DFT results

rubidium cadmium tin chloride (Rb2CdSnCl6) in R-3, (10-10) facet, thickness t = 6.6 Å
functional: LDA
remark: doubtful: it includes the strain energy of another functional's geometry
surface formation energy: 0.23 J/m^2

InTaO4 in C2/m, (001) surface, 19.9 Å film
functional: r²SCAN+D3(BJ)
surface formation energy: 1.32 J/m^2

CaNbIr2Al intermetallic in I-4m2, (100) facet, thickness t = 4.1 Å
functional: PBEsol
surface formation energy: 1.71 J/m^2

ordered Cd0.8Zn0.2Se in R3m, (11-20) facet, thickness t = 8.5 Å
functional: PBEsol
surface formation energy: 0.32 J/m^2